DFT results

- surface reaction SiI3_ads → SiI2_ads + I_ads on C54-type TiSi2(131) terminated by both Si and Ti atoms (axis convention a < b < c): harmonic transition-state theory on optB88-vdW//rev-vdW-DF2 (remark: the same calculation in rev-vdW-DF2 missed its lab check on barriers) decadic logarithm of the forward rate coefficient in s⁻¹ at 200 °C 12.3, decadic logarithm of the forward rate coefficient in s⁻¹ at 300 °C 12.3, decadic logarithm of the forward rate coefficient in s⁻¹ at 400 °C 12.3, log10 of the reverse rate constant in s⁻¹ at 300 °C, per site at unit coverages 8.6
- the reaction AlH2(hfac)* → AlH(hfac)* + H* on Al/Cu-terminated η2-CuAl(001) (axes b < c < a), hfac: hexafluoroacetylacetonate: harmonic transition-state theory on RPBE//rev-vdW-DF2 decadic logarithm of the forward rate coefficient in s⁻¹ at 200 °C 7.6, decadic logarithm of the forward rate coefficient in s⁻¹ at 300 °C 8.6, decadic logarithm of the forward rate coefficient in s⁻¹ at 400 °C 9.3, log10 of the reverse rate constant in s⁻¹ at 300 °C, per site at unit coverages 8.9, log10 of the reactive sticking probability at 300 °C 0.0